DFT results

Task: estimate the HSE06 ΔSCF on r2SCAN geometries result for V_O in B1 MgO (charge +2, atom: Mg with 5 O at 1.95 to 2.07 Å, 2.3 Å from the defect) (remark: such values missed their lab check, which had only other elements; the frozen core may make Mg's shifts 10 to 20% too large).
Answer: core-level Mg 2p binding-energy shift (relative to the perfect crystal) 1.04 eV

Task: estimate the HSE06 ΔSCF on r2SCAN geometries result for the Mg_Zn–Si_Zn center in zincite (ZnO) (charge +2, atom: Mg with 4 O at 1.94 to 2.06 Å, part of the defect) (remark: such values missed their lab check, which had only other elements; the frozen core may make Mg's shifts 10 to 20% too large).
Answer: core-level Mg 2p binding-energy shift (relative to Mg on Zn's site at charge 0) 1.20 eV